formula & symmetry & case & method & remark & result \\
\hline
SnSiO4 & Cmmm & under 8 GPa & r²SCAN+rVV10 & without LO-TO splitting & highest optical phonon frequency at Γ 904 cm-1 \\
PbGeMoO6 & P312 & - & GW (G0W0 from PBE) & - & computed direct band gap 2.102 eV \\
MnCl2 & - & sheet & DFT-HSE06 & - & EA 3.2 eV \\
Ge3SSeTe & P3m1 & - & DFT-r2SCAN & - & C13 22.33 GPa; C33 28.03 GPa; C44 29.31 GPa; isotropic Poisson ratio (VRH) 0.231; longitudinal wave velocity of the polycrystalline aggregate 3.501 km s⁻¹; transverse wave speed cT in a polycrystalline solid 2.071 km s⁻¹ \\